DFT results

When F on the O site adjacent to a vacancy on the O sublattice (F_O–V_O) in rutile (TiO2) (charge +3, atom: Ti with 4 O at 1.76 to 1.91 Å and 1 F at 2.07 Å, 2.1 Å from the defect) is calculated with r²SCAN, the ground-state Bader charge of Ti is 2.27 e and the change in Ti Bader charge relative to the perfect crystal is -0.07 e.